Calculated properties

| Formula | Symmetry | Case | Functional | Remark | Energy of defect formation with the Fermi level at the gap centre [eV] |
|---|---|---|---|---|---|
| Na4MgTeO6 | C2 | Na vacancy, site 2a at 0 0 0, in the growth that favours it most | r²SCAN with HSE06 band edges | further charges may be stable | 0.90 |
| orthorhombic HfSnS3 | Pnma, No. 62 | Sn on the S site (SnS), site 4c at 0.17 0.25 0.49, in the growth that favours it most | r²SCAN+rVV10 with HSE06 band edges | further charges may be stable | 2.60 |
| rhombohedral Ca2Pt3O8 | R-3m, No. 166 | Li substituting for Ca (LiCa), in equilibrium with the phases into which the crystal would decompose | r²SCAN with HSE06 band edges | further charges may be stable | 0.75 |
| sapphire (aluminum oxide) | - | Si interstitial defect (Si_i), in the growth that favours it most | r²SCAN with HSE06 band edges | - | 6.51 |